Within DD-PBE0+SOC, Ga₃N₇Sc₄ (R3̄m) is found to have a theoretical band gap Eg of 1.09 eV.